DFT results

monoclinic Pt3Ni4W (C2/m); DFT-r2SCAN; normalized volume derivative of the magnetic moment, (V/M)(dM/dV): 6.45; K: 252 GPa
EuZn2Ge2 (I4/mmm); DFT-r2SCAN; normalized volume derivative of the magnetic moment, (V/M)(dM/dV): -0.03; K: 66.6 GPa
monoclinic Ti5CsSe8 (C2/m); DFT-r2SCAN; normalized volume derivative of the magnetic moment, (V/M)(dM/dV): 1.53; K: 49.3 GPa
monoclinic Au6Pd3Mn2 (C2/m); DFT-r2SCAN; normalized volume derivative of the magnetic moment, (V/M)(dM/dV): 0.24; K: 152 GPa
tetragonal Al4CuSc5 (P4/mmm); DFT-r2SCAN; normalized volume derivative of the magnetic moment, (V/M)(dM/dV): 4.90; K: 82.1 GPa
tetragonal Fe4CeB4 (P42/n); DFT-r2SCAN; normalized volume derivative of the magnetic moment, (V/M)(dM/dV): 5.13; K: 135 GPa
tetragonal Zn3MnZr4 (P4/mmm); DFT-r2SCAN; normalized volume derivative of the magnetic moment, (V/M)(dM/dV): 1.55; K: 99.8 GPa
rhombohedral Fe9Ti2Zr (R-3m); DFT-r2SCAN; normalized volume derivative of the magnetic moment, (V/M)(dM/dV): 0.94; K: 154 GPa
La5Al9 (R-3m); DFT-r2SCAN; normalized volume derivative of the magnetic moment, (V/M)(dM/dV): 9.76; K: 65.3 GPa
monoclinic PtPd6V2 (C2/m); DFT-r2SCAN; normalized volume derivative of the magnetic moment, (V/M)(dM/dV): 2.07; K: 186 GPa
Ba2Au2SnAs (P-6m2); DFT-r2SCAN; normalized volume derivative of the magnetic moment, (V/M)(dM/dV): -2.45; K: 49.4 GPa
cubic SnFeCu6S8 (F-43m); DFT-r2SCAN; normalized volume derivative of the magnetic moment, (V/M)(dM/dV): 1.09; K: 82.6 GPa
Mn5B3 (I4/mcm); DFT-r2SCAN; normalized volume derivative of the magnetic moment, (V/M)(dM/dV): 2.09; K: 193 GPa
VPt7Ge2 (I4/mmm); DFT-r2SCAN; normalized volume derivative of the magnetic moment, (V/M)(dM/dV): 1.34; K: 210 GPa
NaMn3V4O12 (C2/m); r²SCAN+U; normalized volume derivative of the magnetic moment, (V/M)(dM/dV): 0.31; K: 215 GPa
monoclinic RhMnLa2O6 (C2/m); r²SCAN+U; normalized volume derivative of the magnetic moment, (V/M)(dM/dV): 0.49; K: 168 GPa
orthorhombic FeMn4Ge (Cmmm); DFT-r2SCAN; normalized volume derivative of the magnetic moment, (V/M)(dM/dV): 0.77; K: 105 GPa
Hf3TiN (Pm-3m); DFT-r2SCAN; normalized volume derivative of the magnetic moment, (V/M)(dM/dV): 2.70; K: 154 GPa
orthorhombic AlPt3Fe2 (Cmmm); DFT-r2SCAN; normalized volume derivative of the magnetic moment, (V/M)(dM/dV): 0.31; K: 213 GPa
hexagonal Ga2MnZr6 (P-62m); DFT-r2SCAN; normalized volume derivative of the magnetic moment, (V/M)(dM/dV): 2.90; K: 98.1 GPa
VFePd6 (P4/mmm); DFT-r2SCAN; normalized volume derivative of the magnetic moment, (V/M)(dM/dV): 0.51; K: 187 GPa
orthorhombic GaZn3Zr3 (Imm2); DFT-r2SCAN; normalized volume derivative of the magnetic moment, (V/M)(dM/dV): 4.12; K: 113 GPa
monoclinic FeCuLa2O6 (P21/c); r²SCAN+U; normalized volume derivative of the magnetic moment, (V/M)(dM/dV): 0.21; K: 165 GPa
orthorhombic Pd13Ni3 (Amm2); DFT-r2SCAN; normalized volume derivative of the magnetic moment, (V/M)(dM/dV): 0.32; K: 179 GPa
NbMnNi6 (P4/mmm); DFT-r2SCAN; normalized volume derivative of the magnetic moment, (V/M)(dM/dV): 0.98; K: 203 GPa
orthorhombic Mn2Ti3Si3 (Cmcm); DFT-r2SCAN; normalized volume derivative of the magnetic moment, (V/M)(dM/dV): 2.44; K: 124 GPa
tetragonal PdW4V5 (P4/mmm); DFT-r2SCAN; normalized volume derivative of the magnetic moment, (V/M)(dM/dV): 3.83; K: 234 GPa
cubic manganese (Im-3m); DFT-r2SCAN; normalized volume derivative of the magnetic moment, (V/M)(dM/dV): 0.56; K: 80.8 GPa [experiment: Mn (α, I-43m): bulk modulus = 120 GPa]
orthorhombic Rh3CrMg2 (Cmmm); DFT-r2SCAN; normalized volume derivative of the magnetic moment, (V/M)(dM/dV): 0.96; K: 147 GPa
tetragonal Al8Cr4Y (I4/mmm); DFT-r2SCAN; normalized volume derivative of the magnetic moment, (V/M)(dM/dV): 0.99; K: 96.8 GPa
cubic AlIrCoMn (F-43m); DFT-r2SCAN; normalized volume derivative of the magnetic moment, (V/M)(dM/dV): 0.75; K: 186 GPa
tetragonal Ni3CoLa2Sb4 (P-4m2); DFT-r2SCAN; normalized volume derivative of the magnetic moment, (V/M)(dM/dV): 0.71; K: 101 GPa